Simulation summary

Within r2SCAN, Ga5B3Sb8 in R3m is found to have a volume per atom of 25 Å3/atom.